Formula	Space group	Method	Remark	Result
NpO4Rh	#109	r2SCAN+U	-	calculated least direct gap 1.16 eV; calculated band gap with spin-orbit coupling 0.97 eV
F6HIr	#12	HSE06	-	calculated least direct gap 1.94 eV
CdNa2O4Sn	#10	HSE06	-	calculated least direct gap 2.83 eV; calculated band gap with spin-orbit coupling 2.81 eV; calculated least direct gap with spin-orbit coupling 2.83 eV
BaAlTaO5	C2/c	HSE06	-	calculated least direct gap 5.30 eV; calculated band gap with spin-orbit coupling 5.20 eV; calculated least direct gap with spin-orbit coupling 5.25 eV
Ba8P5I	I-4	r2SCAN+rVV10	-	calculated least direct gap 1.39 eV; calculated band gap with spin-orbit coupling 1.38 eV
BiAm3Sn4O14	R-3m	HSE06	-	calculated least direct gap 3.04 eV
Na2NpSe3	#12	HSE06	-	calculated least direct gap 2.27 eV
CaMn2O12Si4	#1	HSE06	-	calculated least direct gap 2.62 eV
C6H12CaN4O9S2	#2	r2SCAN+rVV10	-	calculated least direct gap 4.97 eV
O6RuSbTl	#149	HSE06	-	calculated least direct gap 0.86 eV
C22H24CdCl2N8O2S2	#2	HSE06	-	calculated least direct gap 4.20 eV; calculated band gap with spin-orbit coupling 4.18 eV
LaY3N4	P2/c	HSE06	-	calculated least direct gap 1.09 eV; calculated band gap with spin-orbit coupling 1.06 eV
NpO12Yb6	#148	HSE06	-	calculated least direct gap 3.66 eV
K3CeAc2O6	C2/m	HSE06	-	calculated least direct gap 2.57 eV
Br6I2K3U	#12	HSE06	-	calculated least direct gap 1.55 eV
Br6CaInTb	#163	HSE06	4f levels left out	calculated least direct gap 3.98 eV